First-principles data

compound, case, functional, remark, "core-level As 3d5/2 binding energy (from the vacuum level of the adsorbate-free surface, calibrated to one measured line) [eV]"
clean In0.5Ga0.5As(110) surface, "surface As atom (bonded to In, and to 2 O of the adsorbate; 0.5 Å above the adsorbate-free surface's top heavy atom) beside reacted O3 (split into O2 (on As and Ga) and O (on As and Ga)), 0.69 nm⁻² coverage", HSE06 ΔSCF on r2SCAN+rVV10 geometries, "its lab check passed, but had no case like this; the alloy is an ordered stand-in; its calibration, in a metal, may not carry over; other products may be lower", 47.53